Calculated properties

At the r²SCAN+rVV10 level, YbIn (110) [Pm-3m]/CoSi2 (110) [Fm-3m], lattice match 2 shows a work of separation W_sep of 2.53 J/m², a d_min (film–substrate) of 2.66 angstrom and a work function difference (YbIn minus CoSi2) of -1.34 eV.
According to r²SCAN+rVV10 with HSE06 band edges, a film of Al4CO4 (010) [Cmc21] on PtF4 (010) [Fdd2] has a valence band offset (Al4CO4 relative to PtF4) of -0.180 eV and a conduction band offset (Al4CO4 relative to PtF4) of 1.73 eV.